First-principles data

Formula & Symmetry & Case & Theory & Remark & Axial nickel-61 hyperfine coupling constant b (convention A∥ = a + 2b) [MHz] \\
\hline
cubic Y2O3 & Ia-3 & Ni on Y's site, charge -2, spin 1/2, on the Y site with 6 O at a mean 2.28 Å, about C1 symmetry, nucleus: Ni with 3 O at 2.01 to 2.06 Å, part of the defect and with the most spin & r2SCAN on HSE06 geometries & transition-metal guests' couplings missed their lab check; the orbital term is left out, and may be large & 68.5 \\